compound, symmetry, system, method, remark, result
otherwise clean (10-10)-oriented GaN surface, -, "reaction NH3(g) + CH3* → NH2* + CH4(g) (exchange with a surface group; the molecule's H atom bonds to the surface group's C atom, and the rest of the molecule stays on the surface) at a surface Sc atom next to N, neighbouring N site occupied by H, cell area 1.32 nm²", r2SCAN+rVV10, not checked against measurements, "adsorption energy before reaction (negative if bound) -1.75 eV; reaction energy (from the separated reactants to the separated products) -2.01 eV; reaction energy (from the separated reactants to the adsorbed products, before desorption) -2.38 eV; desorption energy of the gaseous product 0.37 eV"
Al(acac)Cl adsorbed on Al-terminated NiAl(100), -, acac: acetylacetonate, rev-vdW-DF2, -, Al-Cl bond length within the adsorbate 2.11 Å
NbAl3, I4/mmm, "D0₂₂-type, [010] shear on (001), only the resolved shear stress nonzero", DFT-r2SCAN, past the first instability in r2SCAN, strain normal to the plane (at 24.5% shear strain) 4.5 %; strain normal to the plane (at 28% shear strain) 5.6 %; strain normal to the plane (at 31.5% shear strain) 6.8 %; strain normal to the plane (at 35% shear strain) 8.0 %; strain normal to the plane (at 38.5% shear strain) 9.4 %
crystalline BP (F-43m) containing 3.12 C_B impurities per hundred B sites (1.3×10²¹ cm⁻³), -, "periodic neutral impurities, r2SCAN lattice of the undoped host, spin-orbit coupling neglected", DFT-r2SCAN, the same calculation in HSE06 missed its lab check, optical effective mass (undoped host with as many electrons in rigid bands) 0.414 m_e; unscreened plasma energy (undoped host with as many electrons in rigid bands) 2.11 eV
alpha-Al2O3, R-3c, "Cu substitutional on Al (CuAl), net magnetization 1 μB (q = -1), 0 μB (q = -2)", DD-r2SCAN, such values missed their lab check, vertical emission energy if radiative (electron capture at charge -1) 2.08 eV; vertical photoionization energy (electron release from charge -2) 5.32 eV; vertical emission energy if radiative (hole capture at charge -2) 4.83 eV; vertical photoionization energy (hole release from charge -1) 8.07 eV
2H-WSe2, -, "N–O complex (NSe–OSe), 2H polytype, at the measured lattice, charge -1, C3v symmetry, local vibrational mode: the 3rd highest of 5, shared by the defect's N and O", DFT-PBEsol, -, harmonic wavenumber 502 cm-1
amorphous In-Ga mixed oxide with a molar In-to-Ga ratio of 1:2, -, "Ga atom (neighbours O at 1.82, 1.86 and 1.92 Å; H at 1.57 Å; nearest metal Ga at 3.06 Å; 1.57 Å from the defect) at an O vacancy holding one H (charge -1; as H on metal; the missing O was bonded to 1 In and 2 Ga; nearest metals Ga at 1.8 Å, In at 2.1 Å, Ga at 2.4 Å, In at 3.0 Å and Ga at 3.6 Å)", DFT-r2SCAN, "not checked against measurements; a learned potential made the glass; it may ionize in a larger cell; metals trap two of the electrons, and in HSE06 such forms are almost never as stable as charge +1; without the cell's charged background, about 0.2 eV higher per unit of positive charge; with the core hole its sign may differ", initial-state Ga 1s binding-energy shift (relative to its element's mean in the defect-free film) 0.05 eV; initial-state Ga 1s binding-energy shift (relative to the same atom without the defect) 0.16 eV
amorphous Ga-Zn mixed oxide with a molar Ga-to-Zn ratio of 1:2, -, "Zn atom (bonded to 4 O; 3.90 Å from the defect) at an O vacancy holding two H (charge 0; as two H on metals; the missing O was bonded to 1 Ga and 3 Zn; nearest metals Ga at 1.7 Å, Zn at 2.2 Å, Zn at 2.4 Å, Zn at 2.5 Å and Zn at 3.3 Å)", DFT-r2SCAN, such values missed their lab check; a learned potential made the glass; includes a lasting rearrangement of the glass, quadrupole coupling C_Q of ⁶⁷Zn 16.0 MHz; field-gradient asymmetry η 0.87
freestanding (201)-oriented antipolar Pbca ZrO2 thin film with a thickness of 8 cation layers, -, "indices for (a, b, c) = (10.1, 5.3, 5.1) Å, 6 H2O(ads) per 75 Å² on each side", r2SCAN on r2SCAN+rVV10 geometries, not checked against measurements; some molecules are loosely bound and turn easily; sensitive to the arrangement of H, magnitude of the difference between its faces' vacuum levels 0.00 eV
"La/P co-substituted Pca2₁ HfO2 (La on 6.25% of cation sites, P on 6.25% of cation sites)", -, "fully relaxed, single Hf28La2P2O64 SQS", r2SCAN+rVV10, the polar phase is strongly distorted, effective coordination number of O 2.9; mean bond length of O 2.049 Å
zinc-blende GaAs, F-43m, "interstitial C, net spin 2 μB at charge 0 and 1 μB at charge -1", HISS, "the spin is unsure; one vibration describes it poorly; such barriers missed their lab check, and real ones can be far lower", classical capture barrier from the configuration-coordinate curves (electron capture at charge 0) 0.00 eV; Marcus capture barrier (electron capture at charge 0) 0.00 eV
clean Mo(110) surface, -, "band of the Ti-Cl stretch of Cl bonded to Mo and Ti (one mode per cell) at the reacting site after the step TiCl3* → TiCl2* + Cl* (earlier: TiCl4 dissociates at its bond to Cl), 1.1 nm² supercell", rev-vdW-DF2, such values missed their lab check in r2SCAN+rVV10; the product may have lower forms, harmonic wavenumber 352 cm-1